Calculated properties

r2SCAN on r2SCAN+rVV10 geometries run on adsorbate-free Ir (111) facet, surface Ir atom (bonded to 9 Ir, and to Cl and Mo of the adsorbate; 0.1 Å above the adsorbate-free surface's top heavy atom) beside reacted MoOCl4 (split into Cl3MoO (on Ir) and Cl (on Ir)), coverage 0.98 per nm² (remark: other products may be lower) finished: net Bader charge of the iridium atom in the ground state = 0.03 e, final-state Bader charge of Ir, including the core-hole charge = -0.12 e